Calculated properties

At the r2SCAN+rVV10 level, CeEuO2Br2 [P4mm] shows an unscreened plasma frequency of 0.23 eV, an RMS Fermi velocity of 0.17 ×10⁵ m/s, a ρ0 × λ of 179 ×10⁻¹⁶ Ω m², a ħω_p,min of 0.03 eV, an ωp,max of 0.29 eV and an electrical resistivity times electron mean free path (ρ·λ) for transport along the best axis of 121 ×10⁻¹⁶ Ω m².